Simulation summary

| formula | space group | system | theory | result |
|---|---|---|---|---|
| intermetallic WCo₄Al₅ | P4/mmm | - | PET-OMat-S (machine-learned potential) | elastic modulus C44 134.0 GPa; Poisson's ratio (Hill) 0.280; vL (polycrystal) 6.421 km s⁻¹; S-wave velocity of the polycrystalline material 3.547 km s⁻¹; elastic Debye temperature θD 509.1 K |
| Au2NiSn | P4/nmm | - | DFT-PBEsol | formation enthalpy -0.09 eV/atom |
| C₁₈H₁₈Br₂N₂O₂ | P-1 | external pressure of 1 GPa | rVV10 | lowest zone-center optical phonon frequency (negative if imaginary) 43.63 cm^-1 |
| intermetallic Mg₃Pd₄Ga₂ | P-3m1 | +1.2% equibiaxial strain in (0001) | r2SCAN+SOC | density of states N(E) averaged over approximately EF ± 0.2 eV 0.343 states/eV per atom; avg. in-plane stress (+ = tension) 2.643 GPa |
| nickel aluminum arsenide Ni₁₂AlAs₃ | P4/mmm | - | DFT-PBEsol | bulk elastic modulus 210 GPa |
| Y5NbZn6 | Immm | - | EV93 | density of states N(E) averaged over approximately EF ± 0.4 eV 0.805 states/eV per atom |
| Sr2ScAuO6 | Fm-3m | - | DFT-PBEsol | G_VRH 85.13 GPa; Young's modulus E in the Hill approximation 216.2 GPa; elastic modulus C11 311.4 GPa; elastic modulus C12 78.98 GPa; elastic modulus C44 68.98 GPa |
| GeCl₂Br₂ | C2/c | external pressure of 1.5 GPa | rev-vdW-DF2 | volume 27.4 Å³/atom |
| magnesium zinc telluride MgZnTe₂ | Pmn2₁ | ε_[100] = +3%, uniaxial | PET-MAD-S 1.6+D3(BJ) (machine-learned potential) | volume 30.7 Å³/atom |
| LaFCl₂ | R3m | external pressure of 4 GPa | MACE-MPA-0+D3(BJ) (machine-learned potential) | volume 21.0 Å³/atom |
| Mn₂IrCo₂CuAl₂ | P-4m2 | ordered P-4m2 structure with 100% unlike-atom pairs | DFT (r2SCAN) | calculated VBM–CBM gap 0.00 eV |
| SnAsO₄ | I-4m2 | - | optB88-vdW | formation enthalpy -1.23 eV/atom |